According to r2SCAN+rVV10, IrY3Te2 (Immm, orthorhombic) has a states at Fermi level with spin-orbit coupling of 0.55 per eV per atom.
According to DFT (r2SCAN), IrTl3Na3O8 (R-3m, rhombohedral) has a states at Fermi level with spin-orbit coupling of 0.10 per eV per atom.
At the r2SCAN+rVV10 level, AuCu2F8 (P-1, triclinic) shows a states at Fermi level with spin-orbit coupling of 0.48 per eV per atom.
According to r2SCAN+rVV10, Zn2La2I (R-3m, rhombohedral) has a states at Fermi level with spin-orbit coupling of 0.30 per eV per atom.
At the DFT (r2SCAN) level, Ca4SnAs (P4/mmm) shows a states at Fermi level with spin-orbit coupling of 0.26 per eV per atom.
At the DFT (r2SCAN) level, Ag2IrLa4 (C2/m, monoclinic) shows a states at Fermi level with spin-orbit coupling of 0.89 per eV per atom.
According to r2SCAN+rVV10, BiZn (P6_3/mmc, hexagonal) has a states at Fermi level with spin-orbit coupling of 0.32 per eV per atom.
At the r2SCAN+rVV10 level, Sr8Bi5Se (I-4) shows a states at Fermi level with spin-orbit coupling of 0.39 per eV per atom.
According to r2SCAN+U, CrIrO4 (Cmmm) has a states at Fermi level with spin-orbit coupling of 0.29 per eV per atom.
According to r2SCAN+rVV10, AuLa3O (Cmcm, orthorhombic) has a states at Fermi level with spin-orbit coupling of 0.62 per eV per atom.
At the r2SCAN+rVV10 level, BiGaCsH (P3m1, trigonal) shows a states at Fermi level with spin-orbit coupling of 0.006 per eV per atom.
At the r2SCAN+rVV10 level, Bi3AgSr3 (C2/m, monoclinic) shows a states at Fermi level with spin-orbit coupling of 0.19 per eV per atom.
According to DFT (r2SCAN), Ag2PtY8 (C2/m, monoclinic) has a states at Fermi level with spin-orbit coupling of 0.67 per eV per atom.
At the DFT (r2SCAN) level, Sr2TiIrO6 (Fm-3m) shows a states at Fermi level with spin-orbit coupling of 0.32 per eV per atom.
According to r2SCAN+rVV10, Ba4Te3 (R-3m) has a states at Fermi level with spin-orbit coupling of 0.26 per eV per atom.